Simulation summary

r2SCAN+rVV10 gives Y5AsSe4 [Immm] a total magnetic moment per atom of 0.00 μ_B/atom.
DFT (r2SCAN) gives WRu4Ga3 intermetallic [#229] a total magnetic moment per atom of 0.00 μ_B/atom.
DFT (r2SCAN) predicts that Sc4AsS4 [#87] has a total magnetic moment per atom of 0.00 μ_B/atom.
DFT (r2SCAN) predicts that FeZn7 intermetallic [#225] has a total magnetic moment per atom of 0.31 μ_B/atom.
DFT (r2SCAN) gives the hafnium tantalum carbide Hf2Ta2C3 [#12] a total magnetic moment per atom of 0.00 μ_B/atom.
r2SCAN+rVV10 predicts that the praseodymium gallium telluride Pr3GaTe2 [#70] (remark: 4f moments left out) has a total magnetic moment per atom of 0.00 μ_B/atom.
DFT (r2SCAN) predicts that Ta3Nb2B6 [Cmmm] has a total magnetic moment per atom of 0.00 μ_B/atom.
OFR2 predicts that the chromium manganese arsenide CrMnAs2 [#31] has a total magnetic moment per atom of 0.26 μ_B/atom.
DFT (r2SCAN) gives LuNi4As2 [P42/mnm] a total magnetic moment per atom of 0.00 μ_B/atom.
DFT (r2SCAN) predicts that RuNbO4 [Cmmm] (remark: the magnetic order is undecided) has a total magnetic moment per atom of 0.19 μ_B/atom.
hybrid DFT (HSE06) predicts that the barium rhodium silicide BaRh2Si9 [#15] has a total magnetic moment per atom of 0.00 μ_B/atom.
DFT (r2SCAN) gives the zirconium gallium carbide Zr6GaC4 [#63] (remark: the magnetic order is undecided) a total magnetic moment per atom of 0.03 μ_B/atom.
r2SCAN+U gives CdCoP2O7 [#5] a total magnetic moment per atom of 0.00 μ_B/atom.
DFT (r2SCAN) gives the palladium selenide Pd2Se3 [#59] a total magnetic moment per atom of 0.00 μ_B/atom.
DFT (r2SCAN) gives MnFeB3 [Cmcm] a total magnetic moment per atom of 0.00 μ_B/atom.
DFT (r2SCAN) predicts that Ba3CuZn3 intermetallic [#44] has a total magnetic moment per atom of 0.00 μ_B/atom.
DFT (r2SCAN) gives B3 calcium monoselenide a total magnetic moment per atom of 0.00 μ_B/atom.
DFT (r2SCAN) predicts that HfNb3C4 [R-3m] has a total magnetic moment per atom of 0.00 μ_B/atom.
r2SCAN+U predicts that CaLaMnTaO6 [#7] has a total magnetic moment per atom of 0.00 μ_B/atom.
DFT (r2SCAN) gives Sc3Te3Se [#214] a total magnetic moment per atom of 0.00 μ_B/atom.
DFT (PBEsol) gives the palladium gallium phosphide Pd5GaP [#123] a total magnetic moment per atom of 0.00 μ_B/atom.
hybrid DFT (HSE06) gives the scandium aluminum oxide Sc3Al5O12 [#230] a total magnetic moment per atom of 0.00 μ_B/atom.
r2SCAN+U predicts that Na2CoGeO4 [Pc] (remark: the magnetic order is undecided) has a total magnetic moment per atom of 0.38 μ_B/atom.
DFT (r2SCAN) predicts that the barium magnesium oxide Ba3MgO [#221] has a total magnetic moment per atom of 0.00 μ_B/atom.
r2SCAN+U predicts that O3-NaTiO2 [R-3m] has a total magnetic moment per atom of 0.00 μ_B/atom.
r2SCAN+rVV10 predicts that nitrosyl fluoride [#19] has a total magnetic moment per atom of 0.00 μ_B/atom.
DFT (r2SCAN) predicts that ScAg5 intermetallic [#189] has a total magnetic moment per atom of 0.00 μ_B/atom.
DFT (PBEsol) predicts that CaMn2Ge2 [I4/mmm] has a total magnetic moment per atom of 0.00 μ_B/atom.
DFT (r2SCAN) gives the lithium barium iodide Li2BaI4 [#122] a total magnetic moment per atom of 0.00 μ_B/atom.
r2SCAN+rVV10 predicts that the niobium selenide NbSe5 [#63] has a total magnetic moment per atom of 0.00 μ_B/atom.
DFT (r2SCAN) gives the lanthanum cobalt bromide La2Co2Br [#187] (remark: the magnetic order is undecided) a total magnetic moment per atom of 0.52 μ_B/atom.
DFT (r2SCAN) gives stage-1 LiC6 a total magnetic moment per atom of 0.00 μ_B/atom.